Computed values

* CoPd3Si4 (Pm, #6), (001) plane strained biaxially by +1.2%: PET-MAD-S 1.6 (machine-learned potential) ΔE vs. the undeformed cell 3.026 meV per atom, avg. in-plane stress (+ = tension) 2.867 GPa
* TaVO5 (P2/m, #10), (001) plane strained biaxially by +2%: GLLB-SC (remark: doubtful) hole effective mass m_h* harmonically averaged over directions 9.316 m0
* NbS2, sheet: DFT (PBEsol) workfunction 6.08 eV
* Mg2TlAlCl8 (Cmmm, #65), at 1 GPa: PET-OMat-S (machine-learned potential) (remark: doubtful: it relaxed to a cell whose proportions differ from the given one's by over 8%) volume 26.9 Å³ per atom